monoclinic LiSbO2 (P21/m) by GGA-PBEsol -> calculated band gap Eg 3.1 eV